{"formula": "vanadium molybdenum silicide VMo4Si10", "sg": "I4/mmm", "case": "+1.6% uniaxial strain along [001], other dimensions held", "xc": "PBEsol", "average nearest-neighbour interatomic distance [Å]": 2.585, "minimum first-shell distance around V [Å]": 2.573, "maximum distance from V to its first-shell neighbors [Å]": 2.604}
{"formula": "ordered In0.25Al0.75N", "sg": "P3m1", "case": "on the lattice of GaAl3N4", "xc": "PBE", "average nearest-neighbour interatomic distance [Å]": 1.872, "mean distance between the indium site and the 4 closest atoms [Å]": 2.061}
{"formula": "InGaS2", "case": "sheet, +2% biaxial strain in its plane", "xc": "PBE", "average nearest-neighbour interatomic distance [Å]": 2.483, "height difference Δz between the highest and lowest atoms [Å]": 4.870, "minimum first-shell distance around S [Å]": 2.437, "maximum distance from S to its first-shell neighbors [Å]": 2.529}
{"formula": "cesium lead oxide Cs2PbO3", "sg": "Cmcm", "case": "+3% biaxial strain in the (001) plane, other dimensions held", "xc": "PBEsol", "average nearest-neighbour interatomic distance [Å]": 2.433, "minimum first-shell distance around Pb [Å]": 2.060, "maximum distance from Pb to its first-shell neighbors [Å]": 2.205}
{"formula": "sodium aluminum phosphide Na3AlP2", "sg": "C2/c", "case": "-4.5% biaxial strain in the (001) plane, other dimensions held", "xc": "r2SCAN", "average nearest-neighbour interatomic distance [Å]": 2.560, "minimum first-shell distance around Al [Å]": 2.380, "maximum distance from Al to its first-shell neighbors [Å]": 2.381}
{"formula": "Ga3PAsSb", "sg": "P3m1", "case": "+1.5% biaxial strain in the (0001) plane, other dimensions held", "xc": "PBEsol", "average nearest-neighbour interatomic distance [Å]": 2.451, "minimum first-shell distance around Ga [Å]": 2.373, "maximum distance from Ga to its first-shell neighbors [Å]": 2.657}
{"formula": "chromium niobium sulfide CrNbS4", "sg": "Cmmm", "case": "-2.25% biaxial strain in the (001) plane, other dimensions held", "xc": "PBEsol", "average nearest-neighbour interatomic distance [Å]": 2.287, "minimum first-shell distance around Cr [Å]": 2.257, "maximum distance from Cr to its first-shell neighbors [Å]": 2.283}
{"formula": "ordered SnS1.25Se0.75", "sg": "Cm", "case": "-3.6% uniaxial strain along [010], other dimensions held", "xc": "PBEsol", "average nearest-neighbour interatomic distance [Å]": 2.588, "minimum first-shell distance around Se [Å]": 2.664, "maximum distance from Se to its first-shell neighbors [Å]": 2.686}
{"formula": "sodium lithium molybdenum oxide NaLiMo2O4", "sg": "C2/m", "case": "+1.6% biaxial strain in the (100) plane, other dimensions held", "xc": "PBEsol", "average nearest-neighbour interatomic distance [Å]": 2.107, "minimum first-shell distance around O [Å]": 2.067, "maximum distance from O to its first-shell neighbors [Å]": 2.431}
{"formula": "ordered Ge0.5Si0.5P", "sg": "Cm", "case": "+4.5% biaxial strain in the (010) plane, other dimensions held", "xc": "PBEsol", "average nearest-neighbour interatomic distance [Å]": 2.399, "minimum first-shell distance around Si [Å]": 2.367, "maximum distance from Si to its first-shell neighbors [Å]": 2.481}
{"formula": "ordered Sn0.125Si0.875", "sg": "Amm2", "case": "on the lattice of GeSi7", "xc": "r2SCAN", "average nearest-neighbour interatomic distance [Å]": 2.333, "mean distance between the tin site and the 4 closest atoms [Å]": 2.473}
{"formula": "VHfSSe3", "sg": "P3m1", "case": "+2% uniaxial strain along [11-20], other dimensions held", "xc": "PBE+D3(BJ)", "average nearest-neighbour interatomic distance [Å]": 2.534, "minimum first-shell distance around Hf [Å]": 2.511, "maximum distance from Hf to its first-shell neighbors [Å]": 2.656}
{"formula": "magnesium oxide (MgO)", "sg": "P4_2/mnm", "case": "on the lattice of ZnO", "xc": "LDA", "average nearest-neighbour interatomic distance [Å]": 1.929, "mean distance between the magnesium site and the 4 closest atoms [Å]": 1.952}
{"formula": "Sr2MgGe2O7 melilite", "case": "+1% uniaxial strain along [001], other dimensions held", "xc": "r2SCAN", "average nearest-neighbour interatomic distance [Å]": 1.906, "minimum first-shell distance around O [Å]": 1.733, "maximum distance from O to its first-shell neighbors [Å]": 1.941}
{"formula": "zirconium titanium chromium nitride ZrTi2Cr2N5", "sg": "R3m", "case": "+3% uniaxial strain along [0001], other dimensions held", "xc": "PBE", "average nearest-neighbour interatomic distance [Å]": 2.135, "minimum first-shell distance around Cr [Å]": 2.101, "maximum distance from Cr to its first-shell neighbors [Å]": 2.131}
{"formula": "Al2SeS", "sg": "R3m", "case": "on the lattice of Ga2SeS", "xc": "PBE+D3(BJ)", "average nearest-neighbour interatomic distance [Å]": 2.398, "mean distance between the aluminum site and the 4 closest atoms [Å]": 2.439}
{"formula": "calcium copper germanide CaCu2Ge2", "sg": "I4/mmm", "case": "on the lattice of CeCu2Ge2", "xc": "PBEsol", "average nearest-neighbour interatomic distance [Å]": 2.561, "mean distance between the calcium site and the 16 closest atoms [Å]": 3.193}
{"formula": "Co-Cu compound CoCu2", "sg": "I4/mmm", "case": "+2% biaxial strain in the (110) plane, other dimensions held", "xc": "PBEsol", "average nearest-neighbour interatomic distance [Å]": 2.484, "minimum first-shell distance around Co [Å]": 2.484, "maximum distance from Co to its first-shell neighbors [Å]": 2.568}
{"formula": "Ga2AlAs2Sb", "sg": "Cm", "case": "+1.5% shear strain between [001] and [010]", "xc": "PBE", "average nearest-neighbour interatomic distance [Å]": 2.522, "minimum first-shell distance around Al [Å]": 2.481, "maximum distance from Al to its first-shell neighbors [Å]": 2.683}
{"formula": "zirconium disulfide (ZrS2)", "case": "2D sheet", "xc": "PBE", "average nearest-neighbour interatomic distance [Å]": 2.574, "height difference Δz between the highest and lowest atoms [Å]": 2.899, "a-axis lattice constant [Å]": 3.684, "mean distance between the zirconium site and the 6 closest atoms [Å]": 2.574}
{"formula": "Zr3Fe6Sn2C", "sg": "P-3m1", "case": "on the lattice of Ti3Fe6Sn2C", "xc": "PBEsol", "average nearest-neighbour interatomic distance [Å]": 2.350, "first-shell ⟨d⟩ at the Zr site [Å]": 2.668}
{"formula": "HfPtSSe3", "case": "sheet", "xc": "PBE", "average nearest-neighbour interatomic distance [Å]": 2.527, "height difference Δz between the highest and lowest atoms [Å]": 3.491, "a-axis lattice constant [Å]": 3.708, "length of lattice vector b [Å]": 12.22, "mean distance between the platinum site and the 6 closest atoms [Å]": 2.535}
{"formula": "Ba3ZrTi2O9", "sg": "P4mm", "case": "+1% uniaxial strain along [001], other dimensions held", "xc": "r2SCAN", "average nearest-neighbour interatomic distance [Å]": 2.158, "minimum first-shell distance around O [Å]": 1.864, "maximum distance from O to its first-shell neighbors [Å]": 2.123}
{"formula": "HfWSe2Te2", "case": "2D sheet", "xc": "PBEsol", "average nearest-neighbour interatomic distance [Å]": 2.633, "height difference Δz between the highest and lowest atoms [Å]": 3.527, "a-axis lattice constant [Å]": 3.568, "length of lattice vector b [Å]": 6.143, "mean distance between the tungsten site and the 6 closest atoms [Å]": 2.659}
{"formula": "magnesium metasilicate (MgSiO3)", "sg": "C2/m", "case": "+2% biaxial strain in the (001) plane, other dimensions held", "xc": "PBEsol", "average nearest-neighbour interatomic distance [Å]": 1.786, "minimum first-shell distance around Si [Å]": 1.636, "maximum distance from Si to its first-shell neighbors [Å]": 1.636}
{"formula": "MgZnGe2O6", "sg": "R3", "case": "+4.5% biaxial strain in the (0001) plane, other dimensions held", "xc": "PBEsol", "average nearest-neighbour interatomic distance [Å]": 1.963, "minimum first-shell distance around Zn [Å]": 2.029, "maximum distance from Zn to its first-shell neighbors [Å]": 2.029}
{"formula": "Fe-Mn-Ni compound Fe2MnNi", "sg": "P2/m", "case": "on the lattice of Fe2PtNi", "xc": "PBE", "average nearest-neighbour interatomic distance [Å]": 2.602, "mean distance between the manganese site and the 12 closest atoms [Å]": 2.625}
{"formula": "ordered Hf0.5Zr0.5O2", "sg": "P-4m2", "case": "+1% biaxial strain in the (110) plane, other dimensions held", "xc": "PBE", "average nearest-neighbour interatomic distance [Å]": 2.078, "minimum first-shell distance around O [Å]": 2.077, "maximum distance from O to its first-shell neighbors [Å]": 2.078}
{"formula": "Al3PAs2", "sg": "P3m1", "case": "+1% biaxial strain in the (0001) plane, other dimensions held", "xc": "PBEsol", "average nearest-neighbour interatomic distance [Å]": 2.427, "minimum first-shell distance around P [Å]": 2.380, "maximum distance from P to its first-shell neighbors [Å]": 2.426}
{"formula": "Ge2BiSbTe5", "sg": "R3m", "case": "+1.6% biaxial strain in the (0001) plane, other dimensions held", "xc": "rev-vdW-DF2", "average nearest-neighbour interatomic distance [Å]": 2.992, "minimum first-shell distance around Bi [Å]": 3.099, "maximum distance from Bi to its first-shell neighbors [Å]": 3.228}
{"formula": "SnReS2Se2", "sg": "P3m1", "case": "+1.5% biaxial strain in the (0001) plane, other dimensions held", "xc": "PBE+D3(BJ)", "average nearest-neighbour interatomic distance [Å]": 2.561, "minimum first-shell distance around Se [Å]": 2.562, "maximum distance from Se to its first-shell neighbors [Å]": 2.714}
{"formula": "ordered AlSe0.25S0.75", "sg": "P3m1", "case": "on the lattice of Ga4SeS3", "xc": "PBE+D3(BJ)", "average nearest-neighbour interatomic distance [Å]": 2.356, "mean distance between the aluminum site and the 4 closest atoms [Å]": 2.407}